{"compound": "H on O's site in a stack of monoclinic HfO2(010) between Mo(110) electrodes", "system": "9.7 Å from the electrode's outer plane at interface 1, in the monoclinic HfO2, at a site bonded to 3 Hf, 9.4×10¹³ per cm²", "method": "DFT-HSE06", "remark": "one site in one model", "defect charge state with E_F aligned to the electrode Fermi level [e]": 1, "Bader electron transfer from the defect to the electrode": 0.24, "shortest bond length of the H atom, to Hf [Å]": 2.100, "Q_Bader(H) [e]": -0.64}